DFT results

Sr2MnAlO5 (Ima2), share: 20 by HSE06 with 20% exact exchange → band gap by HSE06 with 20% exact exchange 2.41 eV